Simulation summary

Crystal, Space group, Case, Method, Remark, "Segregation energy (on the site nearest the fault plane, negative if bound) [eV]", "Segregation energy (on the lowest site near the fault, negative if bound) [eV]"
boron arsenide (BAs), "F-43m, cubic", "substitutional N solute on the As site at a coherent (111) twin boundary, rotational twin, charge state 0", PBEsol on rescaled r2SCAN geometries (VASP), not checked against measurements, 0.085, 0.003